Simulation summary

[DFT (r2SCAN)] InAl3P4 (P-43m), B on P's site, an ordered alloy (remark: this charge state isn't settled): r_min(B–Al), charge state q = 0 = 2.17 angstrom, magnitude of the B displacement from its lattice site for defect charge 0 = 0.07 angstrom